CuBi3GeSe7 (P63) | PBEsol+D3(BJ) | calculated E_gap: 0.97 eV
BaNiSnGe2 (Fmm2) | GGA-PBEsol | mean atomic volume: 21.4 Å³/atom
ordered HfSnS2.5Se1.5 (Pm), neutral missing selenium atom (site 1 of 3), relative to the pure elements, supercell of 24 atoms | r2SCAN+D3(BJ) | formation energy: 1.75 eV
ordered CdS0.2Te0.8 (Cm), lithium replacing cadmium (site 1 of 5), sublattice concentration 1/15 | GGA-PBEsol (remark: doubtful) | ΔE_sub: -0.24 eV
InLa2Ge2 (P4/mbm), zirconium replacing lanthanum, Zr doping level: 25% | r2SCAN+SOC | near-Fermi-level density of states (DOS, window half-width ≈ 0.4 eV): 0.404 states/eV per atom
Co2FeCr (I-4m2), (100) face, 5.2 Å thick layer | GGA-PBEsol (remark: doubtful) | near-Fermi-level density of states (DOS, window half-width ≈ 0.2 eV): 1.496 states/eV per atom | DOS spin polarization near EF: -46.16 % | maximum spin magnetic moment on a single atom: 2.593 μ_B
MgIn2Ga9 (P4/mmm), neutral Ga vacancy (site 1 of 4), 24-atom cell, from the pure elements | r²SCAN (remark: doubtful: it relaxed to a cell whose proportions differ from the given one's by over 8%) | formation energy: 0.06 eV
wolframite TaInO4, iridium replacing tantalum, sublattice concentration 1/4 | GGA-PBEsol | ΔE_sub: 8.63 eV
Cr3Si-type SnMo3, germanium replacing molybdenum, sublattice concentration 1/24 | MVS | near-Fermi-level density of states (DOS, window half-width ≈ 0.4 eV): 0.573 states/eV per atom
Ti3Si (Pm-3n), Hf substituting for Ti, 1 in 24 | r2SCAN+SOC | near-Fermi-level density of states (DOS, window half-width ≈ 0.4 eV): 1.316 states/eV per atom
YGeBi (Cmcm), (001) surface, 10.4 Å film | vdW-DF-cx | work function Φ: 3.88 eV
BiMg8 (I4/mmm) | HISS | near-Fermi-level density of states (DOS, window half-width ≈ 0.4 eV): 0.339 states/eV per atom